DFT results

| Compound | System | Method | Remark | Fluorine character of the conduction band edge [%] | CBM spin splitting (minority − majority) [eV] |
|---|---|---|---|---|---|
| F-substituted 2H-MoTe2 (P63/mmc, 6.25% of the Te sublattice, 1.6×10²¹ dopants/cm³) | layered bulk, q = 0 dopants in a periodic supercell, cell fixed at the host r2SCAN+rVV10 lattice, dopant site 3m, spin-orbit coupling not included | LAK on r2SCAN+rVV10 geometries | not checked against measurements; another form is close in energy, and other methods may prefer it | 0.3 | 0.111 |